With PBEsol, we obtain for CsHg₄Y [P6/mmm, hexagonal] a resistivity of a square wire of width 8 nm at 300 K of 80.0 uOhm cm.
Calculations on LaN₂Tc [P4/mmm, tetragonal] with PBE yield a net magnetization of 0.00 μ_B/atom.
With r²SCAN+rVV10, we obtain for AlRbSe₂ [C2/c, monoclinic] (remark: without LO-TO splitting) an ω_max(Γ) of 446 1/cm.
Calculations on Ba₂LiNpO₆ [I4/m, tetragonal] with r2SCAN yield a mean atomic volume of 14.7 Å^3/atom.
Calculations on Br₄CeCl₂Li₂ [C2/m, monoclinic] with r2SCAN yield a computed minimum direct band gap of 1.09 eV.
Calculations on Na2SnO2 [Pbcn] with r²SCAN+rVV10 yield a computed EP at the smallest direct gap of 0.00 eV.
With anisotropic Eliashberg theory in r²SCAN, we obtain for SiTeTi [P4/nmm, tetragonal] an anisotropic Eliashberg Tc (r2SCAN) of 0.0 K.
Calculations on GaNaSi₂ [I4̄2d, tetragonal] with PBE yield a mean atomic volume of 20.1 Å^3/atom.
With r2SCAN, we obtain for AsFe₃Te₃V₃ [R3m, rhombohedral] an E_form of -0.15 eV atom⁻¹.
With PBEsol, we obtain for AlLa₃ [Pm3̄m, cubic] a resistivity of a square wire of width 8 nm at 300 K of 99.5 uOhm cm.
Calculations on LiMnSe2 [P-3m1] with r2SCAN (remark: the magnetic order is undecided) yield a net magnetization of 1.00 μ_B/atom.
Calculations on CsLuGeO4 [Pna21] with r2SCAN (remark: without LO-TO splitting) yield an ω_max(Γ) of 892 1/cm.